formula & space group & method & result \\
\hline
Hg$_{2}$As$_{3}$Br & C2/c, monoclinic & r2SCAN+rVV10 & stiffness coefficient c$_{11}$ 76.8 GPa; stiffness coefficient c$_{12}$ 50.8 GPa; stiffness coefficient c$_{13}$ 33.5 GPa; stiffness coefficient c$_{22}$ 75.2 GPa; stiffness coefficient c$_{23}$ 31.1 GPa; stiffness coefficient c$_{33}$ 60.0 GPa \\
SrLaMg$_{4}$Pt$_{2}$ & Amm2, orthorhombic & DFT-r2SCAN & stiffness coefficient c$_{44}$ 26.6 GPa; stiffness coefficient c$_{55}$ 26.4 GPa; stiffness coefficient c$_{66}$ 42.4 GPa \\
AgCuSe & C2/m, monoclinic & DFT-r2SCAN & stiffness coefficient c$_{46}$ -6.6 GPa \\
Y$_{6}$P$_{2}$Te$_{3}$S & C2/m, monoclinic & r2SCAN+rVV10 & stiffness coefficient c$_{44}$ 81.3 GPa; stiffness coefficient c$_{55}$ 45.7 GPa; stiffness coefficient c$_{66}$ 37.1 GPa; stiffness coefficient c$_{15}$ 19.3 GPa; stiffness coefficient c$_{25}$ -12.4 GPa; stiffness coefficient c$_{35}$ -10.0 GPa \\
Y$_{2}$NiRhGa$_{4}$ & Amm2, orthorhombic & DFT-r2SCAN & stiffness coefficient c$_{11}$ 146 GPa; stiffness coefficient c$_{12}$ 110 GPa; stiffness coefficient c$_{13}$ 55.6 GPa; stiffness coefficient c$_{22}$ 180 GPa; stiffness coefficient c$_{23}$ 82.8 GPa; stiffness coefficient c$_{33}$ 132 GPa \\
BiSbSe$_{3}$ & Pnma, orthorhombic & r2SCAN+rVV10 & stiffness coefficient c$_{44}$ 5.9 GPa; stiffness coefficient c$_{55}$ 8.3 GPa; stiffness coefficient c$_{66}$ 20.2 GPa \\
LuPtAs & P6$_{3}$/mmc, hexagonal & DFT-r2SCAN & stiffness coefficient c$_{11}$ 231 GPa; stiffness coefficient c$_{12}$ 166 GPa; stiffness coefficient c$_{13}$ 70.0 GPa; stiffness coefficient c$_{33}$ 152 GPa; stiffness coefficient c$_{44}$ 48.4 GPa \\
SrScF$_{5}$ & Immm, orthorhombic & DFT-r2SCAN & stiffness coefficient c$_{44}$ 7.1 GPa; stiffness coefficient c$_{55}$ 7.2 GPa; stiffness coefficient c$_{66}$ 36.5 GPa \\
CrMoSe$_{2}$S$_{2}$ & P$\bar{6}$m2, hexagonal & r2SCAN+rVV10 & stiffness coefficient c$_{11}$ 174 GPa; stiffness coefficient c$_{12}$ 50.0 GPa; stiffness coefficient c$_{13}$ 10.1 GPa; stiffness coefficient c$_{33}$ 45.3 GPa; stiffness coefficient c$_{44}$ 12.7 GPa \\
Mg$_{14}$ZnAl & Amm2, orthorhombic & DFT-r2SCAN & stiffness coefficient c$_{11}$ 81.5 GPa; stiffness coefficient c$_{12}$ 24.2 GPa; stiffness coefficient c$_{13}$ 22.2 GPa; stiffness coefficient c$_{22}$ 71.8 GPa; stiffness coefficient c$_{23}$ 30.3 GPa; stiffness coefficient c$_{33}$ 76.0 GPa \\
Sr2Rh2Ga3 & C2/m & DFT-r2SCAN & stiffness coefficient c$_{44}$ 69.1 GPa; stiffness coefficient c$_{55}$ 34.0 GPa; stiffness coefficient c$_{66}$ 26.8 GPa; stiffness coefficient c$_{15}$ -7.7 GPa; stiffness coefficient c$_{25}$ 7.1 GPa; stiffness coefficient c$_{35}$ 21.6 GPa \\
La$_{2}$CrAl$_{3}$ & R$\bar{3}$m, rhombohedral & DFT-r2SCAN & stiffness coefficient c$_{11}$ 125 GPa; stiffness coefficient c$_{12}$ 25.7 GPa; stiffness coefficient c$_{13}$ 42.8 GPa; stiffness coefficient c$_{33}$ 128 GPa; stiffness coefficient c$_{44}$ 49.7 GPa; stiffness coefficient c$_{14}$ -0.1 GPa \\
C$_{14}$H$_{10}$O$_{6}$U & C2/m, monoclinic & r2SCAN+rVV10 & stiffness coefficient c$_{46}$ 6.0 GPa \\
FeGa(BO$_{3}$)$_{2}$ & R$\bar{3}$, rhombohedral & r2SCAN+U & stiffness coefficient c$_{11}$ 431 GPa; stiffness coefficient c$_{12}$ 157 GPa; stiffness coefficient c$_{13}$ 115 GPa; stiffness coefficient c$_{33}$ 273 GPa; stiffness coefficient c$_{44}$ 91.9 GPa; stiffness coefficient c$_{14}$ 21.3 GPa \\
Y2Zn2Sn & Cmmm & DFT-r2SCAN & stiffness coefficient c$_{11}$ 149 GPa; stiffness coefficient c$_{12}$ 38.5 GPa; stiffness coefficient c$_{13}$ 51.2 GPa; stiffness coefficient c$_{22}$ 134 GPa; stiffness coefficient c$_{23}$ 51.5 GPa; stiffness coefficient c$_{33}$ 84.5 GPa \\
CuGa$_{5}$Te$_{8}$ & C2, monoclinic & r2SCAN+rVV10 & stiffness coefficient c$_{44}$ 30.8 GPa; stiffness coefficient c$_{55}$ 14.9 GPa; stiffness coefficient c$_{66}$ 30.7 GPa; stiffness coefficient c$_{15}$ -0.1 GPa; stiffness coefficient c$_{25}$ 0.0 GPa; stiffness coefficient c$_{35}$ 0.0 GPa \\